Formula	Method	Remark	Shortest adatom–Rh bond length at the saddle point of the hop with the lowest activation energy [Å]	Perpendicular height at the transition state for the most favourable hop, referenced to the clean surface's highest atom [Å]	Bader charge at the transition state of the lowest-barrier hop [e]	Magnitude of the Hirshfeld atomic spin population N↑ − N↓ of the adatom at the easiest hop's saddle point [Bohr magnetons]
a single B adatom on Rh(100)	r²SCAN+rVV10	the saddle lies beneath the surface; the program warned about an electronic state	1.90	-0.37	0.38	0.00